[r2SCAN meta-GGA] GdNi2P2 (space group I4/mmm): plasma frequency = 3.97 eV, rms Fermi velocity = 5.16 ×10⁵ m/s, resistivity times mean free path = 16.6 ×10⁻¹⁶ Ω m², lowest plasma frequency = 3.85 eV, highest plasma frequency = 4.21 eV, resistivity times mean free path along best axis = 14.6 ×10⁻¹⁶ Ω m²
[r2SCAN meta-GGA] Mg2PdAl (space group P63/mmc): plasma frequency = 5.88 eV, rms Fermi velocity = 8.90 ×10⁵ m/s, resistivity times mean free path = 13.6 ×10⁻¹⁶ Ω m², lowest plasma frequency = 3.60 eV, highest plasma frequency = 6.74 eV, resistivity times mean free path along best axis = 10.9 ×10⁻¹⁶ Ω m²
[r2SCAN meta-GGA] Ta6VMo (space group I4/mmm): plasma frequency = 4.75 eV, rms Fermi velocity = 3.95 ×10⁵ m/s, resistivity times mean free path = 9.55 ×10⁻¹⁶ Ω m², lowest plasma frequency = 4.58 eV, highest plasma frequency = 5.07 eV, resistivity times mean free path along best axis = 8.95 ×10⁻¹⁶ Ω m²
[r2SCAN meta-GGA] Sr3AuIn3Ge2 (space group P-62m): plasma frequency = 2.77 eV, rms Fermi velocity = 6.02 ×10⁵ m/s, resistivity times mean free path = 40.2 ×10⁻¹⁶ Ω m², lowest plasma frequency = 2.53 eV, highest plasma frequency = 3.19 eV, resistivity times mean free path along best axis = 30.0 ×10⁻¹⁶ Ω m²